compound	case	method	remark	result
α-quartz SiO2(0001) with 9.7 geminal silanols per nm² and an OH-for-F exchange density of 6.3 nm⁻²	one impact of a neutral 25 eV Ar atom, incident along the normal, on a line that passes 0.42 Å from F at the top and 1.70 Å from H 0.1 Å below the top, slab at 0 K	r2SCAN molecular dynamics	the total energy wasn't well conserved; one trajectory, not a mean	kinetic energy of the atoms that stay (at the run's end, after 352 fs) 4.83 eV; gain in potential energy (at the run's end, after 352 fs) 9.17 eV; energy carried off by the damping that stands for the surrounding solid (at the run's end, after 352 fs) 11.14 eV
zinc-blende InP	point defect In_{P}, charge 0, spin 1, about C3v symmetry, nucleus: In with 4 P at 2.55 to 2.56 Å, 6.48 Å from the atom with the most spin, mean of 6 alike	PBEsol on HSE06 geometries	-	net spin on the atom (in its Voronoi cell) 0.015 electrons
reaction Ru(MeCp)2* → Ru(cyclo[C(CH2)CHCHCHCH])(MeCp)* + H* on Ru(0001) precovered with 7.5 O per nm²	1.59 nm² cell	harmonic transition-state theory on optB88-vdW//rev-vdW-DF2	the same calculation in rev-vdW-DF2 missed its lab check on clean surfaces' barriers; the barrier may be too high, as the path starts above the reactants' lowest state; any barrier to entering the layer is left out; may be too fast, as any rise to the separated fragments isn't counted	log10 of the reaction probability per collision from the gas (300 °C, if the layer doesn't block it) -0.6
cyclo-CCCHCHCH_ads at the Co/Si-terminated CoSi2(110) surface	-	RPBE//rev-vdW-DF2	the same calculation in rev-vdW-DF2 missed its lab check; the surface itself rearranges	formation energy (against CH4(g) and H2(g)) 6.99 eV